First-principles data

a-In–Ga–Zn–O with cation ratio In:Ga:Zn = 1:3:6, O atom (bonded to 4 Zn; 3.66 Å from the defect) at an O vacancy holding one H (charge -1; as H on metal; the missing O was bonded to 2 Ga and 2 Zn; nearest metals Ga at 1.8 Å, Ga at 2.2 Å, Zn at 2.4 Å, Zn at 2.6 Å and Zn at 2.9 Å)
functional: HSE06 on r2SCAN geometries
remark: such values missed their lab check; a learned potential made the glass; metals trap two of the electrons, and in HSE06 such forms are almost never as stable as charge +1
¹⁷O quadrupole coupling constant (C_Q): -1.73 MHz

Au substituting for Si at the Σ13 (510)[001] symmetric tilt grain boundary in diamond-cubic Si, substituting for Si 2.8 Å from the boundary plane, charge 0, one solute atom per 1.51 nm²
functional: r²SCAN
remark: not checked against measurements
solute binding energy relative to a substitutional site in bulk Si, negative if bound: -0.45 eV

gallium dangling bond back-bonded to three nitrogen atoms near the interface of SiO2 on polar GaN faces, 0.7 Å into the GaN from interface 1, the Ga face, (0001), of GaN against SiO2, total charge 0, reaction: Ga-H + H′2 → Ga-H′ + HH′
functional: HISS
remark: one path at one site in one model; an end point may not be fully relaxed; not checked against measurements
initial-state energy relative to the isolated neutral passivated site and gas-phase H2: 0.51 eV

the gas-phase dissociative ionization e⁻ + SbCl2(SMe) → SbCl2⁺ + SMe + 2 e⁻
functional: B2GP-PLYP-D3(BJ)//ωB97X-D3(BJ)
remark: not checked against measurements
0 K thermochemical threshold energy: 10.81 eV